When Ga substituting for Al in La6AlBi (P4/mmm) (1 in 4) is calculated with optPBE-vdW, the electronic density of states near the Fermi level (within about 0.4 eV) is 1.297 states/eV per atom.
When monoclinic Sr2UCu2S5 (strontium uranium copper sulfide) (C2/m, monoclinic) is calculated with HSEsol, the net spin moment is 0.2 Bohr magnetons per atom.
When a Sr_Y center in tetragonal BaFSe2Y (P4/mmm, tetragonal) (substituted fraction x = 1/8) is calculated with r2SCAN meta-GGA, the calculated width of the largest electronic gap close to E_F is 2.149 eV and the calculated E_gap (HOMO-LUMO) is 0.000 eV.
When a (010)-oriented surface of monoclinic Ag2GeHgSSe3 (Cm, monoclinic) (16.6-Å-thick slab) is calculated with WC, the calculated smallest direct gap is 0.542 eV.
We ran HSE06 hybrid DFT on monoclinic CaH6N3Rb (C2/c, monoclinic) and found that its calculated width of the largest electronic gap close to E_F is 3.527 eV and its calculated E_gap (HOMO-LUMO) is 3.527 eV.
We ran GGA-PBEsol on Hf substituting for Ti (site 2 of 3) in Ti3VO6 (Pm) (1 in 9) and found that its electronic density of states near the Fermi level (within about 0.4 eV) is 0.472 states/eV per atom, its spin polarization P close to the Fermi level is -3.78 %, its cell spin magnetic moment is 2.68 μB and its largest on-site spin moment is 1.458 μB.
We ran MS-PBEl on tetragonal Mn2AlSi (manganese aluminum silicide) (P4/mmm, tetragonal) (remark: doubtful: it includes the strain energy of another functional's geometry) and found that its E_form is -0.3 eV per atom.
When a (100)-oriented surface of monoclinic K2Sn3Te5 (potassium tin telluride) (C2/m, monoclinic) (13.6-Å-thick slab) is calculated with HSE06 hybrid DFT, the conduction band minimum below the vacuum level is 3.4 eV.
When LaRhGa (P4/nmm) is calculated with GGA-PBEsol, the second-order elastic constant C33 is 99.72 GPa, the second-order elastic constant C44 is 18.20 GPa, the Voigt-Reuss-Hill Poisson ratio ν_VRH is 0.305, the longitudinal acoustic velocity (polycrystalline average) is 3.801 km s⁻¹, the transverse sound velocity v_t of the polycrystalline aggregate is 2.013 km s⁻¹ and the Debye temperature derived from elastic moduli is 240.2 K.
We ran GGA-PBEsol on a neutral O interstitial in MgHgSe2 (Pmn21) (32-atom cell, from the pure elements) and found that its energy of formation is -0.9 eV.
We ran MACE-MPA-0 (machine-learned potential) on a (11-20)-oriented surface of hexagonal hafnium diboride (6.3-Å-thick slab) and found that its surface energy γ is 3.0 J m-2.
When hexagonal Fe3As (iron arsenide) (P6_3/mmc, hexagonal) is calculated with optB86b-vdW, the electronic density of states near the Fermi level (within about 0.2 eV) is 0.992 states/eV per atom, the spin polarization P close to the Fermi level is -21.44 % and the largest on-site spin moment is 1.955 μB.
When a (10-11)-oriented surface of rhombohedral Ca-Pt compound Ca4Pt3 (R-3m, rhombohedral) (8.3-Å-thick slab) is calculated with r2SCAN meta-GGA, the avg. NN distance r_NN is 2.826 Å, the extent of the slab's atomic coordinates along the surface normal is 7.280 Å and the minimum nearest-neighbour distance is 2.742 Å.
We ran r2SCAN+SOC on monoclinic Ti3Nb3Ta2C6 (titanium niobium tantalum carbide) (Pm, monoclinic) (remark: doubtful: it includes the strain energy of another functional's geometry) and found that its E_mix (ref. Ti3TaC3 and Nb3TaC3, both Cmcm) is -15.72 meV per atom.
We ran GGA-PBEsol on a neutral S_i center in rhombohedral Rh3S8 (rhodium sulfide) (R-3, rhombohedral) (supercell of 33 atoms, under rhodium-rich conditions) and found that its energy of formation is 3.5 eV.
We ran r2SCAN meta-GGA on a C_N center (site 7 of 8) in monoclinic Al2N8Si3Zn3 (Pm, monoclinic) (6.25% C doping) and found that its electronic density of states near the Fermi level (within about 0.4 eV) is 0.077 states/eV per atom.
When KScTeS (C2/m) is calculated with MACE-MPA-0 (machine-learned potential), the Voigt-Reuss-Hill Poisson ratio ν_VRH is 0.267, the longitudinal acoustic velocity (polycrystalline average) is 3.917 km s⁻¹, the transverse sound velocity v_t of the polycrystalline aggregate is 2.208 km s⁻¹ and the Debye temperature derived from elastic moduli is 238.7 K.
We ran GGA-PBEsol on a (11-20)-oriented surface of hexagonal BiC2GeHf4 (P-6m2, hexagonal) (5.0-Å-thick slab) and found that its electronic density of states near the Fermi level (within about 0.2 eV) is 0.667 states/eV per atom.
We ran HSE06 hybrid DFT on a (100)-oriented surface of tetragonal Au-Ag compound Au3Ag5 (I-4m2, tetragonal) (4.1-Å-thick slab) (remark: doubtful: it includes the strain energy of another functional's geometry) and found that its surface energy γ is 0.9 J m-2.
We ran r2SCAN+SOC on a Si_As center (9-fold site) in hexagonal SrRh6As4 (strontium rhodium arsenide) (P-6m2, hexagonal) (substituted fraction x = 1/12) (remark: doubtful: it includes the strain energy of another functional's geometry) and found that its energy of substitution is -1.2 eV.
We ran r2SCAN meta-GGA on a (010)-oriented surface of monoclinic Pt-Cu compound Pt7Cu5 (C2/m, monoclinic) (12.1-Å-thick slab) and found that its surface energy γ is 2.1 J m-2.
When InBiO4 (Cmmm) is calculated with GGA-PBEsol, the average volume per atom is 13 Å³/atom.
We ran HSE06 hybrid DFT on a (10-10)-oriented surface of hexagonal MgCuP (magnesium copper phosphide) (P-62m, hexagonal) (10.9-Å-thick slab) and found that its E_vac − E_VBM is 3.1 eV.
We ran SevenNet-l3i5 (machine-learned potential) on a neutral V_S center (site 3 of 4) in rhombohedral ordered CdS0.5Te0.5 (R3m, rhombohedral) (48-atom host supercell, chemical potentials taken from the elemental phases) and found that its energy of formation is 2.4 eV.